[r2SCAN meta-GGA] (110)-oriented Nb3Ir2SnO surface in Fd-3m: specific surface energy = 1.9 J m⁻²
[r2SCAN+rVV10] (110)-oriented Cs6Pb5InBr18 surface in P-1: specific surface energy = 0.2 J m⁻²